SrIn<sub>2</sub> in #194 was studied in PBEsol, where its ρ<sub>0λ</sub> along c equals 129.8 10⁻¹⁶ Ω m². Within r²SCAN, cubic rhenium trioxide (+2.4% biaxial strain parallel to (001)) is found to have a ρ<sub>0λ</sub> along c of 13.32 10⁻¹⁶ Ω m², a strain energy per atom of 31.44 meV/atom and a mean in-plane stress (negative in compression) of 15.01 GPa. AuCu3-type YIn<sub>3</sub> ((001) plane strained biaxially by -4.5%, remaining dimensions unchanged) was studied in r²SCAN, where its ρ<sub>0λ</sub> along c equals 12.83 10⁻¹⁶ Ω m², its strain energy per atom equals 53.31 meV/atom and its mean in-plane stress (negative in compression) equals -8.287 GPa. CoAgAl<sub>3</sub> in #156 (in the CoCuAl<sub>3</sub> lattice) was studied in r²SCAN, where its ρ<sub>0λ</sub> along c equals 25.09 10⁻¹⁶ Ω m².